DFT results

[DFT-r2SCAN] Ni substituting for Si at the Σ11 (113)[1-10] symmetric tilt grain boundary in fluorite CoSi2, substituting for Si 1.4 Å from the boundary plane, one solute atom per 0.94 nm² (remark: not checked against measurements): segregation energy from a substitutional site in bulk CoSi2 (negative if bound) = -0.62 eV